Calculated properties

PbSe2 in I4/mcm, Mn substituting for Pb, 1 in 8; r2SCAN meta-GGA; M_tot per cell 5.001 μ_B; largest local spin magnetic moment μ_spin 4.465 μ_B
BeP2 (beryllium diphosphide) in P41212, No. 92, (001)-oriented surface, 8.5-Å-thick slab; HSEsol; IP 5.94 eV
Ba2ZnNAs in P21/m, No. 11; DFT (PBEsol) (remark: doubtful); electron effective mass m* 0.63 m₀
Cd5HgTe6 in P31m, No. 157; r2SCAN meta-GGA; calculated density 5.985 g/cm3; ⟨dNN⟩ 2.840 Å; lattice parameter along the a axis 8.025 Å; cell parameter along the c axis 7.603 Å; average distance d_avg from Hg to the 4 nearest atoms 2.849 Å; average distance d_avg from Cd to the 4 nearest atoms 2.840 Å